C8H18Cu3N12O6S2 in P-1, (10-1) surface, ending in N over CuHO by r²SCAN+rVV10 -> moment within spheres of topmost atoms (Cu) 0.53 μB
Li2Pt(IO3)6 in #143, vacancy on the oxygen sublattice, Wyckoff 3d, x = 0.22, y = 0.12, z = 0.22, chemical potentials from the competing phases the host would decompose into by r²SCAN with HSE06 band edges (remark: further charges may be stable) -> formation energy with Fermi level at valence band top (charge +2) -1.36 eV, formation energy with Fermi level at valence band top (charge +1) 0.04 eV, formation energy with Fermi level at valence band top (charge 0) 1.46 eV
Zr2Pt2GaBi in I-42d, (112) surface, ending in GaBi over Pt, from the bulk band edges by HSE06 -> electron affinity 3.92 eV
Bi2O2BrCl in P4mm by r²SCAN+rVV10 -> layer thickness between outermost nuclei 5.50 Å, layer strain when freed -0.7 %, layer spacing in the crystal 7.77 Å, shortest contact between layers 3.65 Å
MnTaV2O8 (010) surface in #65, outermost layer 2 O, subsurface MnTaV2O4 by r²SCAN -> tensile surface stress averaged over directions 1.6 N/m
Pu3I7Cl in P3m1 by r²SCAN+rVV10 -> layer thickness between outermost nuclei 3.62 Å, layer spacing in the crystal 6.83 Å, shortest contact between layers 4.16 Å
MoO3 (molybdenum(VI) oxide) in #176, fluorine at the oxygen position, 6h site at (0.01, 0.28, 0.25), in equilibrium with the host's decomposition products by r²SCAN with HSE06 band edges (remark: further charges may be stable) -> formation energy with Fermi level in mid gap 0.39 eV
CaMg2Sb2 (0001) surface in #164, outermost layer Mg, subsurface Sb, from the bulk band edges by HSE06 -> electron affinity 2.54 eV
WMn2B4 in #71, Mn–W exchange defect, charge: 0 by r²SCAN -> energy to exchange two nearby atoms 0.51 eV
bixbyite yttria, pair made of silicon at the yttrium position and a vacancy on the yttrium sublattice by HSE06 (remark: Si_Y–v_Y(+2) can rearrange into a lower defect; the host may rearrange around Si_Y–v_Y(+2); a lower state of Si_Y–v_Y(+2) may be missing; the host may rearrange around v_Y(+2); a lower state of v_Y(+2) may be missing) -> binding energy (positive if they attract) (Fermi level at the host's own trapped hole's level) 0.13 eV
4H-SiC in P63mc, F on C's site next to interstitial N by HSE06 (remark: F_C–N_i(+2) can rearrange into a lower defect; F_C–N_i can rearrange into a lower defect; shallow levels aren't counted) -> highest stable charge 2 e
Sr1.875Ca1.125SiO in #62, randomly mixed alloy by HSE06 -> theoretical band gap with spin-orbit coupling 0.62 eV, theoretical gap bowing 0.14 eV